Simulation summary

formula & space group & case & theory & result & experimental value \\
\hline
AsCsK$_2$O$_4$ & I-42m & pressure: 5 GPa & r2SCAN meta-GGA & a-axis lattice constant 6.246 Å; c-axis length 7.400 Å; theoretical density 4.027 g cm⁻³; mean nearest-neighbour distance 2.075 Å; minimum distance from As to its nearest neighbors 1.690 Å; first-shell As bond distance (max.) 1.690 Å & - \\
half-Heusler ScAuSn & F-43m & - & DFT (PBEsol) & a-axis lattice constant 6.414 Å; theoretical density 9.078 g cm⁻³; mean nearest-neighbour distance 2.777 Å; minimum distance from Au to its nearest neighbors 2.777 Å; first-shell Au bond distance (max.) 2.777 Å & a = 6.422 Å (MgAgAs type, X-ray powder diffraction) \\
As$_2$Cd$_2$Ge$_2$P$_2$PbSn & P1 & (100) plane strained biaxially by +0.8% & r2SCAN meta-GGA & a-axis lattice constant 6.362 Å; cell length b 6.603 Å; c-axis length 6.704 Å; theoretical density 6.085 g cm⁻³; mean nearest-neighbour distance 2.531 Å; minimum distance from P to its nearest neighbors 2.423 Å & - \\
NbSn3S8 & P-3m1 & at 1 GPa & r²SCAN+D3(BJ) & a-axis lattice constant 7.281 Å; c-axis length 5.717 Å; theoretical density 4.463 g cm⁻³; mean nearest-neighbour distance 2.517 Å; minimum distance from S to its nearest neighbors 2.485 Å; first-shell S bond distance (max.) 2.575 Å & - \\